DFT results

Compound & Case & Method & Result \\
\hline
ZrO₂ cluster model Zr(OH)₃-OZr(OH)₃ in the intermediate state of its Zr–O bond-breaking reaction with Cl⁻ in water & 3 further explicit waters, etchant at 1 mol/L, a path on which the metal first binds the new group; at this point: with the bond whole and a new group other than water on the metal & B3LYP-D4/C-PCM & Zr-O distance (bond to the leaving group) 2.229 Å; Zr-Cl distance (new bond) 2.645 Å; angle between the new bond and the bond to the leaving group 90 degrees \\
intermediate species in Zr–O bond rupture via HCl attack on Zr(OH)₃-OZr(OH)₃ (a molecular model of ZrO₂) in aqueous medium & 3 further explicit waters, etchant at 1 mol/L, its parts already together, a path on which the metal first binds the new group; at this point: with the bond whole and a new group other than water on the metal & B3LYP-D4/C-PCM & Zr-O distance (bond to the leaving group) 2.172 Å; Zr-Cl distance (new bond) 2.599 Å; angle between the new bond and the bond to the leaving group 81 degrees \\
the intermediate in the aqueous cleavage of the Zr-O bond of Zr(OH)3-OZr(OH)3 (a cluster model of ZrO2) by HF with H3O⁺ & 3 further explicit waters, etchant at 1 mol/L, its parts already together, a path on which the metal first binds the new group; at this point: with the bond whole and a new group other than water on the metal & B3LYP-D4/C-PCM & Zr-O distance (bond to the leaving group) 2.168 Å; Zr-F distance (new bond) 1.990 Å; angle between the new bond and the bond to the leaving group 89 degrees \\
IM2 (aqueous Zr–O cleavage by H₂PO₄⁻, Zr(OH)₃-OZr(OH)₃ cluster model of ZrO₂) & 3 further explicit waters, etchant at 1 mol/L, a path on which the metal first binds the new group; at this point: with the bond whole and a new group other than water on the metal & B3LYP-D4/C-PCM & Zr-O distance (bond to the leaving group) 2.169 Å \\
second intermediate in the aqueous cleavage of the Zr-O bond of Zr(OH)2F-OZr(OH)3 (a cluster model of ZrO2) by HF with H3O⁺ & 3 further explicit waters, etchant at 1 mol/L, its parts already together, a path on which the metal first binds the new group; at this point: with the bond whole and a new group other than water on the metal & B3LYP-D4/C-PCM & Zr-O distance (bond to the leaving group) 2.134 Å \\
the first intermediate in the aqueous cleavage of the Zr-O bond of Zr(OH)3-OZr(OH)3 (a cluster model of ZrO2) by HF2⁻ & 3 further explicit waters, etchant at 1 mol/L, a path on which the metal first binds the new group; at this point: with the bond whole and a new group other than water on the metal & B3LYP-D4/C-PCM & Zr-O distance (bond to the leaving group) 2.017 Å; Zr-F distance (new bond) 2.030 Å; angle between the new bond and the bond to the leaving group 98 degrees \\
gaseous Zr(OH) & name: hydroxozirconium & ωB97X-D3(BJ) & Zr-O distance 1.870 Å \\
gaseous Zr(OMe)3⁻ & singlet, anion of: trimethoxozirconium & ωB97X-D3(BJ) & Zr-O distance (center to ligand) 1.957 Å; O-Zr-O angle 120 degrees \\